Formula, Space group, Case, Functional, Remark, Result
La6SnP2Se3, "P-1, #2", "neutral point defect Se_i, 36-atom supercell", AM05, -, density of states within about 0.4 eV of the Fermi energy 0.383 states/eV per atom
A15 trivanadium silicide, "Pm-3n, #223", -, DFT-r2SCAN, -, density of states within about 0.4 eV of the Fermi energy 1.181 states/eV per atom
BaSn4Sb2, R-3m, "neutral Sn vacancy (10-fold site), 28-atom cell", DFT-HSE06, doubtful, density of states within about 0.4 eV of the Fermi energy 0.392 states/eV per atom
Zr3TaN4, R-3m, "neutral Zr vacancy (site 1 of 2), 32-atom cell", DFT-PBEsol, -, density of states within about 0.4 eV of the Fermi energy 0.281 states/eV per atom
Ta6NbMo, "Cmmm, #65", -, rev-vdW-DF2, -, density of states within about 0.4 eV of the Fermi energy 1.253 states/eV per atom
MgIrO4, "Pnc2, #30", -, GAM, -, density of states within about 0.4 eV of the Fermi energy 0.692 states/eV per atom
Heusler Rh2CuSn, Fm-3m, "Pt substituting for Rh, 1 in 16", DFT-PBEsol, -, density of states within about 0.4 eV of the Fermi energy 0.411 states/eV per atom
Y3Pd3Si2Ge, P-62m, -, LAK, -, density of states within about 0.4 eV of the Fermi energy 0.489 states/eV per atom
Ca3YAl8, "P3m1, #156", "point defect Sn_Al (site 3 of 4), 1 of 24 replaced", TASK, -, density of states within about 0.4 eV of the Fermi energy 0.441 states/eV per atom
Y5Sn3, "P63/mcm, #193", "point defect Sb_Sn, 1 of 12 replaced", DFT-PBEsol, -, density of states within about 0.4 eV of the Fermi energy 0.719 states/eV per atom
Mg4YCu2, "R-3m, #166", "neutral point defect C_i, 28-atom supercell", DFT-r2SCAN, -, density of states within about 0.4 eV of the Fermi energy 0.358 states/eV per atom
Ta3B2, "P4/mbm, #127", "point defect S_B, 1 of 12 replaced", vdW-DF3-opt1, -, density of states within about 0.4 eV of the Fermi energy 0.252 states/eV per atom
Ca9In3N2, "P-3m1, #164", "neutral point defect V_N, 28-atom supercell", v2-sregTM, -, density of states within about 0.4 eV of the Fermi energy 0.813 states/eV per atom
ZrW2MoN2, "P4mm, #99", -, DFT-r2SCAN, -, density of states within about 0.4 eV of the Fermi energy 0.566 states/eV per atom
Si8C5Ge3, "Cm, #8", "point defect P_Ge (site 1 of 3), 1 of 6 replaced", r2SCAN+SOC, -, density of states within about 0.4 eV of the Fermi energy 0.119 states/eV per atom
NbW2SnS8, "P3m1, #156", "neutral point defect V_S (site 4 of 8), 36-atom supercell", optB88-vdW, -, density of states within about 0.4 eV of the Fermi energy 0.184 states/eV per atom
NbMoS3Se, "P1, #1", "point defect I_Se, 1 of 6 replaced", MS-PBEl, -, density of states within about 0.4 eV of the Fermi energy 0.462 states/eV per atom
WCu4, "Pm, #6", -, DFT-PBEsol, -, density of states within about 0.4 eV of the Fermi energy 0.593 states/eV per atom
Cr3Mn3Te8, R-3m, -, DFT-r2SCAN, -, density of states within about 0.4 eV of the Fermi energy 0.221 states/eV per atom; spin polarisation near the Fermi level 99.74 %; maximum atom-resolved spin moment 4.423 μ_B
NiIn5, "I4/mcm, #140", "neutral point defect V_In (10-fold site), 24-atom supercell", DFT (LDA), doubtful, density of states within about 0.4 eV of the Fermi energy 0.462 states/eV per atom
ditantalum silicide (Ta2Si), "I4/mcm, #140", "point defect Ti_Si, 1 of 8 replaced", HSE03, -, density of states within about 0.4 eV of the Fermi energy 0.567 states/eV per atom
In3AlN3P, P3m1, "Pb substituting for In (next to 4 N), 1 in 12", DFT-r2SCAN, -, density of states within about 0.4 eV of the Fermi energy 0.131 states/eV per atom
YScPt2, P4/mmm, -, vdW-DF3-opt2, -, density of states within about 0.4 eV of the Fermi energy 0.605 states/eV per atom
BaAuZnIn, "R3m, #160", "point defect Cd_In, 1 of 8 replaced", DFT-PBEsol, -, density of states within about 0.4 eV of the Fermi energy 0.634 states/eV per atom
TiCr2Mn, "F-43m, #216", -, DFT-HSE06, -, density of states within about 0.4 eV of the Fermi energy 0.628 states/eV per atom
NbWSe4, "Cm, #8", -, optB88-vdW, -, density of states within about 0.4 eV of the Fermi energy 0.415 states/eV per atom
Ru6ZnSi5, "C2/m, #12", -, DFT-PBEsol, -, density of states within about 0.4 eV of the Fermi energy 0.337 states/eV per atom
Pt2CuAl, P4/mmm, "Ca substituting for Pt, 1 in 16", DFT-r2SCAN, -, density of states within about 0.4 eV of the Fermi energy 0.242 states/eV per atom
Pd6InSb, "P4/mmm, #123", "neutral point defect V_Sb, 32-atom supercell", DFT-PBEsol, -, density of states within about 0.4 eV of the Fermi energy 0.715 states/eV per atom
TiFe2Co5, I4/mmm, -, DFT-PBEsol, -, density of states within about 0.4 eV of the Fermi energy 1.034 states/eV per atom; spin polarisation near the Fermi level -61.41 %; maximum atom-resolved spin moment 2.667 μ_B
Zr2Ir3In2, R-3m, -, HSE12s, -, density of states within about 0.4 eV of the Fermi energy 0.236 states/eV per atom
Ti4GaGeN2, "P-6m2, #187", "point defect Zn_Ga, 1 of 4 replaced", DFT-r2SCAN, -, density of states within about 0.4 eV of the Fermi energy 0.468 states/eV per atom